Simulation summary

Within DD-r2SCAN, a niobium dopant on an aluminum site (Nb$_{\mathrm{Al}}$) in alpha-aluminum(III) oxide (net spin 1 μB at charge +1 and 2 μB at charge 0) (remark: such values missed their lab check) is found to have a lattice relaxation energy in charge state +1, starting from the relaxed structure of charge state 0 of 1.23 eV, a Huang–Rhys factor in charge state +1, starting from the geometry of charge state 0 of 15, a ħω_eff, charge state q = +1, along the +1/0 configuration coordinate of 73 meV, a lattice relaxation energy in charge state 0, starting from the relaxed structure of charge state +1 of 1.27 eV, a Huang–Rhys factor in charge state 0, starting from the geometry of charge state +1 of 16 and a ħω_eff, charge state q = 0, along the +1/0 configuration coordinate of 71 meV.